DFT results

vacancy diffusion on the O sublattice along the (-101) twin boundary of monoclinic HfO2 (q = 0 e) was studied in DFT (PBEsol) (remark: the same calculation in r2SCAN missed its lab check; not relaxed in its magnetic state), where its segregation energy referenced to the identical defect in bulk HfO2 (negative values favor segregation) equals -0.16 eV.